t-Hf₀.₅Zr₀.₅O₂ (100) slab in vacuum (P42/nmc, 8 cation layers), cations ordered in alternating Hf and Zr planes, 1 HCl added to each face of the 37 Å² surface cell, Miller indices for a 3.6 × 3.6 × 5.2 Å cell / r²SCAN+rVV10 (remark: not checked against measurements) / surface energy (mean of both faces, relative to the crystal and free HCl at 0 K): 0.7 J/m2 / energy relative to the bulk monoclinic (P21/c) phase and free HCl at 0 K: 295.7 meV per cation / energy of the crystal that it was cut from relative to the bulk monoclinic (P21/c) phase: 94.5 meV per cation
a free-standing (010) film of 8 cation layers cut from non-polar orthorhombic (Pbcn) ZrO2, indexed on a 5.0 × 5.6 × 5.2 Å cell, bare / r²SCAN+rVV10 (remark: not checked against measurements; the Pbcn crystal isn't quite a minimum; it may have no barrier to the lower form; only metastable) / surface energy (mean of both faces): 2.8 J/m2 / energy relative to the bulk monoclinic (P21/c) phase: 718.1 meV per cation / energy above the lowest structure found for this film: 314 meV per cation